r2SCAN run on BN, PKA on the B sublattice, hexagonal BN structure, bonded to 3 N, 192-atom cell at 0 K, at r2SCAN+rVV10's lattice, kicked about 3° off [11-20], 33° from pointing at a bonded neighbour, on a line that passes 0.1 Å from the B atom 2.5 Å ahead, one trajectory after a recoil of 81 eV (remark: not checked against measurements) finished: E_stored (relaxed defect configuration) = 11.16 eV